Q: What does r2SCAN meta-GGA give for TaNb2B4 [Immm, no. 71]?
A: The calculated E_g is 0.00 eV.

Task: estimate the HSE06 hybrid DFT result for GaSn2Bi [I-42d, no. 122].
Answer: calculated E_g 0.00 eV

Task: estimate the HSE06 hybrid DFT result for ordered Mg0.8Cd0.2O [I4/m, no. 87].
Answer: calculated E_g 4.01 eV

Task: estimate the HSE06 hybrid DFT result for SrLaCuGaO5 [Cm, no. 8].
Answer: calculated E_g 3.00 eV

Task: estimate the DFT-LDA result for La17ScZn17GeSi18 [Pmm2, no. 25].
Answer: calculated E_g 0.00 eV

Q: What does r2SCAN meta-GGA give for Re9Al8Si10 [P4/nmm, no. 129]?
A: The calculated E_g is 0.00 eV.

Q: What does HSE06 hybrid DFT give for Ga8BiAs7 [F-43m, no. 216]?
A: The calculated E_g is 0.65 eV.

Task: estimate the HSE06+D3 result for CsSrSb [P4/nmm, no. 129].
Answer: calculated E_g 2.17 eV